First-principles data

Task: estimate the HSE06 result for CaTaNO2 (I4/mcm).
Answer: theoretical smallest direct gap 2.448 eV
In experiments on CaTaNO2 (perovskite, Pnma), the optical gap is 2.4 eV (powder, 298 K, diffuse reflectance onset).

Q: What does LDA give for a sheet of AsSBr (P21/m) (3L)?
A: The theoretical smallest direct gap is 1.382 eV.

Task: estimate the LDA result for PbCd3S4 (Cm).
Answer: theoretical smallest direct gap 1.581 eV

Task: estimate the HSEsol result for CaZrO3 (11-20) (R3c) (t_film = 5.6 Å).
Answer: theoretical smallest direct gap 4.885 eV